tetragonal YOF (strained +3% in shear between [110] and [001]) was studied in PET-OMat-S (machine-learned potential), where its E_strained − E_unstrained equals 1.080 meV atom⁻¹ and its τ equals 0.834 GPa. ordered Ga₀.₇₅Al₀.₂₅As₀.₂₅Sb₀.₇₅ (Pmm2, no. 25) (+2.4% biaxial strain in (100), no Poisson relaxation) was studied in SevenNet-0 (machine-learned potential), where its E_strained − E_unstrained equals 10.13 meV atom⁻¹ and its avg. in-plane stress (+ = tension) equals 2.257 GPa. BaCO3 (R3m) (+0.5% biaxial strain in the (0001) plane) was studied in r2SCAN+rVV10 (remark: doubtful: it relaxed to a cell whose proportions differ from the given one's by over 8%), where its E_strained − E_unstrained equals 0.226 meV atom⁻¹ and its avg. in-plane stress (+ = tension) equals 0.472 GPa. β-As₂Te₃ (-4.5% uniaxial deformation along [0001]) was studied in rVV10, where its E_strained − E_unstrained equals 6.791 meV atom⁻¹ and its σ_uniaxial (tensile > 0) equals -1.679 GPa. Within PBEsol, SnCdP₂ chalcopyrite (strained +1.5% in shear between [110] and [001]) is found to have an E_strained − E_unstrained of 0.721 meV atom⁻¹ and a τ of 0.615 GPa. Within PBEsol, B19 MoIr (Pmma) (-3% uniaxial strain along [001]) (remark: doubtful) is found to have an E_strained − E_unstrained of 22.93 meV atom⁻¹. Mn2FeGa (F-43m) (-3% biaxial strain in the (001) plane) was studied in PET-OMat-S (machine-learned potential), where its E_strained − E_unstrained equals 9.682 meV atom⁻¹ and its avg. in-plane stress (+ = tension) equals -3.346 GPa. Within r2SCAN+SOC, Au₂ScLuO₆ (P2/m, no. 10) ((100) plane strained biaxially by +1.5%) is found to have an E_strained − E_unstrained of 6.608 meV atom⁻¹ and an avg. in-plane stress (+ = tension) of 5.172 GPa. Cd₂PbRb₂Se₄ (C2/m, no. 12) (+3% strain along the [010] axis, no transverse cell relaxation) was studied in WC, where its E_strained − E_unstrained equals 4.623 meV atom⁻¹ and its σ_uniaxial (tensile > 0) equals 1.600 GPa. PtHfS₄ (P-3m1, no. 164) ((0001) plane strained biaxially by +2%) was studied in optB88-vdW, where its E_strained − E_unstrained equals 9.565 meV atom⁻¹ and its avg. in-plane stress (+ = tension) equals 3.594 GPa. Si7C (Pmm2) (-1.2% uniaxial strain along [010]) was studied in LDA, where its E_strained − E_unstrained equals 1.538 meV atom⁻¹ and its σ_uniaxial (tensile > 0) equals -2.357 GPa. Al₂ZnW (I-4m2, no. 119) ((001) plane strained biaxially by -1%) was studied in PET-OMat-S (machine-learned potential), where its E_strained − E_unstrained equals 3.305 meV atom⁻¹ and its avg. in-plane stress (+ = tension) equals -3.575 GPa.